{"compound": "zinc-blende InP", "system": "Pb_In defect, 1E20 defects/cc, defect charge +1, free-carrier scattering off", "method": "r2SCAN + T-matrix and Boltzmann transport", "remark": "this method missed its lab check on dopants that give free carriers", "mode-averaged phonon scattering rate at 0.5 THz due solely to defect-induced mass disorder [ns⁻¹]": 0.037, "mode-averaged phonon scattering rate at 1 THz due solely to defect-induced mass disorder [ns⁻¹]": 1.2, "mode-averaged phonon scattering rate at 1.5 THz due solely to defect-induced mass disorder [ns⁻¹]": 34, "mode-averaged phonon scattering rate at 2 THz due solely to defect-induced mass disorder [ns⁻¹]": 24, "mode-averaged phonon scattering rate at 3 THz due solely to defect-induced mass disorder [ns⁻¹]": 14}
{"compound": "zinc-blende SiC", "system": "Co_Si defect, 1E20 defects/cc, defect charge +1, free-carrier scattering off", "method": "HSE06 (partly with r2SCAN force constants) + T-matrix and Boltzmann transport", "remark": "the same calculation in r2SCAN missed its lab check on dopants that give free carriers; from a small supercell, whose images affect the defect strongly", "mode-averaged phonon scattering rate at 2 THz due solely to defect-induced mass disorder [ns⁻¹]": 0.087, "mode-averaged phonon scattering rate at 3 THz due solely to defect-induced mass disorder [ns⁻¹]": 0.53, "mode-averaged phonon scattering rate at 4 THz due solely to defect-induced mass disorder [ns⁻¹]": 2.2, "mode-averaged phonon scattering rate at 6 THz due solely to defect-induced mass disorder [ns⁻¹]": 30, "mode-averaged phonon scattering rate at 8 THz due solely to defect-induced mass disorder [ns⁻¹]": 110, "mode-averaged phonon scattering rate at 12 THz due solely to defect-induced mass disorder [ns⁻¹]": 43}
{"compound": "beta-Ga2O3", "system": "As_Ga defect, neutral defects on octahedrally coordinated Ga sites at 1×10²⁰ cm⁻³", "method": "HSE06 (partly with r2SCAN force constants) + T-matrix and Boltzmann transport", "remark": "the same calculation in r2SCAN missed its lab check", "mode-averaged phonon scattering rate at 1.5 THz due solely to defect-induced mass disorder [ns⁻¹]": 0.0025, "mode-averaged phonon scattering rate at 2 THz due solely to defect-induced mass disorder [ns⁻¹]": 0.0096, "mode-averaged phonon scattering rate at 3 THz due solely to defect-induced mass disorder [ns⁻¹]": 0.059, "mode-averaged phonon scattering rate at 4 THz due solely to defect-induced mass disorder [ns⁻¹]": 0.54, "mode-averaged phonon scattering rate at 6 THz due solely to defect-induced mass disorder [ns⁻¹]": 0.50}
{"compound": "wurtzite AlN", "space_group": "P6_3mc", "system": "Co_Al defect, charge state -1, 3 unpaired electrons, free-carrier scattering neglected, defect concentration 1 × 10²⁰ cm⁻³", "method": "PBEsol (partly with r2SCAN force constants) + T-matrix and Boltzmann transport", "remark": "the same calculation in r2SCAN missed its lab check on dopants that give free carriers; leaves out scattering by the defect's spin or reorientation", "mode-averaged phonon scattering rate at 2 THz due solely to defect-induced mass disorder [ns⁻¹]": 0.21, "mode-averaged phonon scattering rate at 3 THz due solely to defect-induced mass disorder [ns⁻¹]": 1.3, "mode-averaged phonon scattering rate at 4 THz due solely to defect-induced mass disorder [ns⁻¹]": 6.1, "mode-averaged phonon scattering rate at 6 THz due solely to defect-induced mass disorder [ns⁻¹]": 88, "mode-averaged phonon scattering rate at 8 THz due solely to defect-induced mass disorder [ns⁻¹]": 50, "mode-averaged phonon scattering rate at 12 THz due solely to defect-induced mass disorder [ns⁻¹]": 40}
{"compound": "cubic AlSb", "space_group": "F-43m", "system": "O_Sb defect, charge state -1, off-center O, free-carrier scattering neglected, defect concentration 1×10²⁰ cm⁻³", "method": "r2SCAN + T-matrix and Boltzmann transport", "remark": "this method missed its lab check on dopants that give free carriers", "mode-averaged phonon scattering rate at 0.5 THz due solely to defect-induced mass disorder [ns⁻¹]": 0.048, "mode-averaged phonon scattering rate at 1 THz due solely to defect-induced mass disorder [ns⁻¹]": 0.76, "mode-averaged phonon scattering rate at 1.5 THz due solely to defect-induced mass disorder [ns⁻¹]": 4.5, "mode-averaged phonon scattering rate at 2 THz due solely to defect-induced mass disorder [ns⁻¹]": 17, "mode-averaged phonon scattering rate at 3 THz due solely to defect-induced mass disorder [ns⁻¹]": 78}
{"compound": "wurtzite GaN", "system": "Be_Ga defect, 1E20 defects/cc, defect charge -1, free-carrier scattering off", "method": "HSE06 (partly with r2SCAN force constants) + T-matrix and Boltzmann transport", "remark": "the same calculation in r2SCAN missed its lab check on dopants that give free carriers", "mode-averaged phonon scattering rate at 1 THz due solely to defect-induced mass disorder [ns⁻¹]": 0.031, "mode-averaged phonon scattering rate at 1.5 THz due solely to defect-induced mass disorder [ns⁻¹]": 0.15, "mode-averaged phonon scattering rate at 2 THz due solely to defect-induced mass disorder [ns⁻¹]": 0.46, "mode-averaged phonon scattering rate at 3 THz due solely to defect-induced mass disorder [ns⁻¹]": 2.1, "mode-averaged phonon scattering rate at 4 THz due solely to defect-induced mass disorder [ns⁻¹]": 6.3, "mode-averaged phonon scattering rate at 6 THz due solely to defect-induced mass disorder [ns⁻¹]": 41}
{"compound": "B4 ZnO", "system": "Se_O defect, neutral, defect concentration 1 × 10²⁰ cm⁻³", "method": "HSE06 (partly with r2SCAN force constants) + T-matrix and Boltzmann transport", "remark": "the same calculation in r2SCAN missed its lab check; the longest shear waves are probably too slow", "mode-averaged phonon scattering rate at 0.5 THz due solely to defect-induced mass disorder [ns⁻¹]": 0.010, "mode-averaged phonon scattering rate at 1 THz due solely to defect-induced mass disorder [ns⁻¹]": 0.16}
{"compound": "zinc-blende GeSi", "system": "Sn_Si defect, ordered host, 1×10²⁰ defects per cm³ in charge state 0", "method": "HSE06 (partly with r2SCAN force constants) + T-matrix and Boltzmann transport", "remark": "the same calculation in r2SCAN missed its lab check; the real, disordered material conducts heat much less well", "mode-averaged phonon scattering rate at 0.5 THz due solely to defect-induced mass disorder [ns⁻¹]": 0.015, "mode-averaged phonon scattering rate at 1 THz due solely to defect-induced mass disorder [ns⁻¹]": 0.30, "mode-averaged phonon scattering rate at 1.5 THz due solely to defect-induced mass disorder [ns⁻¹]": 2.3, "mode-averaged phonon scattering rate at 2 THz due solely to defect-induced mass disorder [ns⁻¹]": 17, "mode-averaged phonon scattering rate at 3 THz due solely to defect-induced mass disorder [ns⁻¹]": 52, "mode-averaged phonon scattering rate at 4 THz due solely to defect-induced mass disorder [ns⁻¹]": 25}
{"compound": "zinc-blende AlAs", "system": "Co_Al defect, charge state -1, 3 unpaired electrons, free-carrier scattering neglected, defect concentration 1 × 10²⁰ cm⁻³", "method": "PBEsol (partly with r2SCAN force constants) + T-matrix and Boltzmann transport", "remark": "the same calculation in r2SCAN missed its lab check on dopants that give free carriers; leaves out scattering by the defect's spin or reorientation", "mode-averaged phonon scattering rate at 0.5 THz due solely to defect-induced mass disorder [ns⁻¹]": 0.0037, "mode-averaged phonon scattering rate at 1 THz due solely to defect-induced mass disorder [ns⁻¹]": 0.074, "mode-averaged phonon scattering rate at 1.5 THz due solely to defect-induced mass disorder [ns⁻¹]": 0.59, "mode-averaged phonon scattering rate at 2 THz due solely to defect-induced mass disorder [ns⁻¹]": 4.9, "mode-averaged phonon scattering rate at 3 THz due solely to defect-induced mass disorder [ns⁻¹]": 11, "mode-averaged phonon scattering rate at 4 THz due solely to defect-induced mass disorder [ns⁻¹]": 8.1}
{"compound": "diamond-cubic Ge", "space_group": "Fd-3m", "system": "V on Ge's site, charge -1, 2 unpaired electrons, no free-carrier scattering, 1e20 defects/cm³", "method": "HSE06 (partly with r2SCAN force constants) + T-matrix and Boltzmann transport", "remark": "the same calculation in r2SCAN missed its lab check on dopants that give free carriers; leaves out scattering by the defect's spin or reorientation; from a small supercell, whose images affect the defect strongly", "mode-averaged phonon scattering rate at 0.5 THz due solely to defect-induced mass disorder [ns⁻¹]": 0.00093, "mode-averaged phonon scattering rate at 1 THz due solely to defect-induced mass disorder [ns⁻¹]": 0.016, "mode-averaged phonon scattering rate at 1.5 THz due solely to defect-induced mass disorder [ns⁻¹]": 0.10, "mode-averaged phonon scattering rate at 2 THz due solely to defect-induced mass disorder [ns⁻¹]": 0.74, "mode-averaged phonon scattering rate at 3 THz due solely to defect-induced mass disorder [ns⁻¹]": 3.7, "mode-averaged phonon scattering rate at 4 THz due solely to defect-induced mass disorder [ns⁻¹]": 3.0}
{"compound": "zinc-blende GaAs", "space_group": "F-43m", "system": "Y_Ga defect, neutral, defect concentration 1 × 10²⁰ cm⁻³", "method": "HSE06 (partly with r2SCAN force constants) + T-matrix and Boltzmann transport", "remark": "the same calculation in r2SCAN missed its lab check; from a small supercell, whose images affect the defect strongly", "mode-averaged phonon scattering rate at 0.5 THz due solely to defect-induced mass disorder [ns⁻¹]": 0.00081, "mode-averaged phonon scattering rate at 1 THz due solely to defect-induced mass disorder [ns⁻¹]": 0.017, "mode-averaged phonon scattering rate at 1.5 THz due solely to defect-induced mass disorder [ns⁻¹]": 0.14, "mode-averaged phonon scattering rate at 2 THz due solely to defect-induced mass disorder [ns⁻¹]": 1.4, "mode-averaged phonon scattering rate at 3 THz due solely to defect-induced mass disorder [ns⁻¹]": 2.6, "mode-averaged phonon scattering rate at 4 THz due solely to defect-induced mass disorder [ns⁻¹]": 0.42}
{"compound": "MgO", "space_group": "Fm-3m", "system": "As on O's site, charge -1, no free-carrier scattering, 1e20 defects/cm³", "method": "HSE06 (partly with r2SCAN force constants) + T-matrix and Boltzmann transport", "remark": "the same calculation in r2SCAN missed its lab check on dopants that give free carriers", "mode-averaged phonon scattering rate at 2 THz due solely to defect-induced mass disorder [ns⁻¹]": 0.63, "mode-averaged phonon scattering rate at 3 THz due solely to defect-induced mass disorder [ns⁻¹]": 4.4, "mode-averaged phonon scattering rate at 4 THz due solely to defect-induced mass disorder [ns⁻¹]": 24, "mode-averaged phonon scattering rate at 6 THz due solely to defect-induced mass disorder [ns⁻¹]": 180, "mode-averaged phonon scattering rate at 8 THz due solely to defect-induced mass disorder [ns⁻¹]": 32, "mode-averaged phonon scattering rate at 12 THz due solely to defect-induced mass disorder [ns⁻¹]": 19}